Simulation summary

We ran r2SCAN on Ru3Rh3Pt (P63/m) and found that its hyperbolic bandwidth is 0.00 eV and its interband ε2 averaged over 800–2500 nm is 100.
We ran r2SCAN on trigonal Ni9Mg3GeC2 (P-3m1) and found that its hyperbolic bandwidth is 0.00 eV and its interband ε2 averaged over 800–2500 nm is 45.
We ran r2SCAN on AcPdSbH (P3m1) and found that its hyperbolic bandwidth is 0.00 eV and its interband ε2 averaged over 800–2500 nm is 17.
When Sc5SiO5 (C2/m) is calculated with r2SCAN, the hyperbolic bandwidth is 0.49 eV and the interband ε2 averaged over 800–2500 nm is 2.4.
When hexagonal Al3Cu10 (P63/m) is calculated with r2SCAN, the hyperbolic bandwidth is 0.00 eV and the interband ε2 averaged over 800–2500 nm is 28.
We ran r2SCAN on orthorhombic CuRhNbTa (Pmmm) and found that its hyperbolic bandwidth is 0.00 eV and its interband ε2 averaged over 800–2500 nm is 49.
We ran r2SCAN on monoclinic Rh2Mg3Sr2 (C2/m) and found that its hyperbolic bandwidth is 0.00 eV and its interband ε2 averaged over 800–2500 nm is 33.
When monoclinic ordered Mg0.2Zn0.8Ga (C2/m) is calculated with r2SCAN, the hyperbolic bandwidth is 0.00 eV and the interband ε2 averaged over 800–2500 nm is 74.
When tetragonal Pd2Hf2Mg (P4/mbm) is calculated with r2SCAN, the hyperbolic bandwidth is 0.00 eV and the interband ε2 averaged over 800–2500 nm is 45.
When trigonal Ga2Pt2PdLa (P-3m1) is calculated with r2SCAN, the hyperbolic bandwidth is 0.00 eV and the interband ε2 averaged over 800–2500 nm is 41.
We ran r2SCAN on SrCa4Pd5 (P4/mmm) and found that its hyperbolic bandwidth is 0.00 eV and its interband ε2 averaged over 800–2500 nm is 37.
We ran r2SCAN on orthorhombic Ga3PdCa2 (Fmmm) and found that its hyperbolic bandwidth is 0.00 eV and its interband ε2 averaged over 800–2500 nm is 24.
We ran r2SCAN on tetragonal Rh5ZrMg4 (P4/mmm) and found that its hyperbolic bandwidth is 0.00 eV and its interband ε2 averaged over 800–2500 nm is 30.
We ran r2SCAN on tetragonal SnPd4Sr2Si3 (P-4m2) and found that its hyperbolic bandwidth is 0.00 eV and its interband ε2 averaged over 800–2500 nm is 37.
We ran r2SCAN on orthorhombic Ag2PtSr2 (Cmcm) and found that its hyperbolic bandwidth is 0.00 eV and its interband ε2 averaged over 800–2500 nm is 21.
When orthorhombic In2Rh3Mg3 (Pmmm) is calculated with r2SCAN, the hyperbolic bandwidth is 0.00 eV and the interband ε2 averaged over 800–2500 nm is 34.
When orthorhombic In3CuSr2 (Fmmm) is calculated with r2SCAN, the hyperbolic bandwidth is 0.00 eV and the interband ε2 averaged over 800–2500 nm is 26.
We ran r2SCAN on monoclinic InMg5 (Cm) and found that its hyperbolic bandwidth is 0.00 eV and its interband ε2 averaged over 800–2500 nm is 85.
When tetragonal Sn4GaPd3La2 (P-4m2) is calculated with r2SCAN, the hyperbolic bandwidth is 0.00 eV and the interband ε2 averaged over 800–2500 nm is 25.
When orthorhombic ZnRh5Zr6 (Immm) is calculated with r2SCAN, the hyperbolic bandwidth is 0.00 eV and the interband ε2 averaged over 800–2500 nm is 53.
We ran r2SCAN on LaMg7Zn5 (Imm2) and found that its hyperbolic bandwidth is 0.00 eV and its interband ε2 averaged over 800–2500 nm is 61.
When tetragonal SnRh4Y2Ge3 (P-4m2) is calculated with r2SCAN, the hyperbolic bandwidth is 0.00 eV and the interband ε2 averaged over 800–2500 nm is 36.
We ran r2SCAN on tetragonal PuS2 (P4/nmm) and found that its hyperbolic bandwidth is 0.51 eV and its interband ε2 averaged over 800–2500 nm is 12.
When Sc2Ge5 (Pmmn) is calculated with r2SCAN, the hyperbolic bandwidth is 0.00 eV and the interband ε2 averaged over 800–2500 nm is 49.